[rev-vdW-DF2] NbBr5* + SiI3* -> NbBr4* + SiBrI3* on Si-terminated NbSi2 (10-12) (remark: further bonds break past the saddle): Nb-Br separation at the saddle point for the dissociating bond = 2.94 Å, forming Br-Si bond distance at the TS = 2.86 Å, magnitude of the TS imaginary frequency with the slab atoms held fixed = 114 cm-1, net QTAIM charge on the adsorbate in the transition state = -1.24 e, ΔE_ZPE‡ for the forward reaction = -0.01 eV